First-principles data

Task: estimate the r2SCAN ΔSCF on r2SCAN+rVV10 geometries result for an O atom (in C4H10GaO3; bonded to H and O; donating an H bond to O) of the adsorbed product of the step O-GaEt2* + O3 → O-GaEt(CH2CH2-OOOH)* (earlier: GaEt3 binds at O-H and loses Et as C2H6) on hydroxylated β-Ga₂O₃(010) surface with 5.8 terminal and 5.8 bridging OH groups per nm² (adsorption density 0.73 nm⁻²) (remark: not checked against measurements; the product may have lower forms).
Answer: initial-state part of the O 1s XPS chemical shift relative to oxygen bonded to one neighboring oxygen in O₃ vapor -1.59 eV

Q: What does HISS give for the Sc_Hf-Va_O associate in m-hafnium oxide (O site, CN = 3 (Hf), d_avg = 2.08 Å, M = 1 μB (q = +2), 0 μB (q = +1)) (remark: the host itself traps this carrier about as well; this method missed its lab check)?
A: The E(1+/2+) - E_VBM is 0.74 eV and the E_CBM - E(1+/2+) is 5.83 eV.

Task: estimate the PBEsol on rescaled r2SCAN geometries result for a pair of substitutional copper (replacing molybdenum) and interstitial nitrogen atoms in cubic Mo (molybdenum) in Im3̄m (108-site cell, d_pair = 3.52 Å, 2 host neighbors in common, CN(N–Mo) = 6) (remark: not checked against measurements; the interaction reaches far, so further shells and periodic images may matter).
Answer: Eb (positive if bound) 0.228 eV

Q: What does r2SCAN on r2SCAN+rVV10 geometries give for the reaction Si-O + H2S → Si-SH + H-O of one molecule with one Si-O bond in methyl-terminated OSG (SiCOH) with Me/Si ≈ 0.33 (Si₃₀C₁₀O₅₅H₃₀ cell) (attack on the Si of an SiO4 unit at one 1.62 Å bond chosen for a low saddle point, leaving O shared by 2 Si with a bridging angle of 122°) (remark: the same calculation in r2SCAN+rVV10 missed its lab check on reaction energies; the glass is a bond-switching model)?
A: The reaction energy ΔE referenced to the isolated molecule and the bare glass, negative if favorable is 0.75 eV.

Q: What does TASK give for the oxygen vacancy with an added hydrogen atom near the interface of amorphous HfO₂ deposited on monolayer MoS₂ (within non-crystalline HfO₂, 1.1 Å from interface no. 1) (remark: one site in one model; one charge is only metastable; includes a wider rearrangement of the stack; its depth differs with its charge; the same calculation in HSE06 missed its lab check)?
A: The trap energy above the valence band of 1L MoS₂, +1/-2 transition is 2.28 eV, the trap energy above the valence band of 1L MoS₂, -1/-2 transition is 2.34 eV and the trap energy above the valence band of 1L MoS₂, -2/-3 transition is 2.71 eV.

Task: estimate the DD-PBE0 result for oxygen vacancy in amorphous In–Ga–Mg–O (In:Ga:Mg = 1:1:1) (Fermi level at the conduction band edge, relative to ½O₂) (remark: a learned potential made the glass; not checked against measurements).
Answer: formation energy spread (1σ) over sites at charge +2 0.62 eV

Q: What does HSE06 give for the C_Al-Ca_Al associate in corundum (alumina) (charge -3, spin 1/2, about C1 symmetry, nucleus: C with 2 O at 1.41 to 1.46 Å, 1 Al at 2.04 Å and 1 Ca at 2.75 Å, part of the defect and with the most spin)?
A: The A_iso(¹³C) is 311 MHz, the dipolar part of the ¹³C hyperfine interaction, (A∥ − A_iso)/2 is 84.0 MHz, the local spin population from Voronoi analysis is 0.737 electrons, the site-projected net spin of s character (PAW sphere) is 0.055 electrons and the PAW-sphere p spin population of the atom is 0.426 electrons.

Task: estimate the r2SCAN result for the B_Ga-Sn_Ga associate in GaN (gallium nitride) (charge +1, C1 symmetry, local vibrational mode: the 2nd highest of 7) (remark: may lie within the host's longitudinal optical band).
Answer: change in harmonic wavenumber when the defect's boron-11 atom is replaced by boron-10 14.1 cm-1

Task: estimate the PBEsol result for randomly placed Zr atoms on Rh sites in Rh in Fm-3m (2.9 per 100 lattice sites).
Answer: mass per unit volume 12.5 g/cm3 and ΔV/V0 vs. the defect-free crystal with equal site count (uncertainty ≥ 0.5 percentage points) 1.3 %

Task: estimate the r2SCAN on HSE06 geometries result for the La_Hf-La_Hf associate in tetragonal HfSiO₄ (hafnium silicate) in I4₁/amd (charge -1, spin 1/2, about C2h symmetry, nucleus: O with 1 Si at 1.62 Å, 1 Hf at 2.11 Å and 1 La at 2.45 Å, 2.98 Å from the atom with the most spin, mean of 4 alike).
Answer: nuclear quadrupole coupling constant of ¹⁷O -3.61 MHz and local spin population from Voronoi analysis 0.011 electrons

Task: estimate the r2SCAN with semicore states result for the 36 Zn atoms in amorphous In-Ga-Zn oxide (In:Ga:Zn = 5:1:6) (defect-free, quenched sample 7) (remark: such values missed their lab check; a learned potential made the glass).
Answer: mean abs(C_Q) of Zn-67 over all sites 21.2 MHz, average magnitude of C_Q(⁶⁷Zn) for the 27 Zn atoms bonded to 4 O 22.0 MHz and average magnitude of C_Q(⁶⁷Zn) for the 8 Zn atoms bonded to 5 O 18.7 MHz

Task: estimate the LAK on r2SCAN geometries result for a metal with a share of the trapped electrons at an O vacancy holding one H (charge -1; with two electrons trapped on metals) in amorphous Ga-Zn mixed oxide with a molar Ga-to-Zn ratio of 5:1 (remark: such values missed their lab check; a learned potential made the glass; some sites include a lasting rearrangement of the glass).
Answer: mean magnitude of the ⁷¹Ga quadrupole coupling constant C_Q over the 5 sites bonded to 4 O 21.3 MHz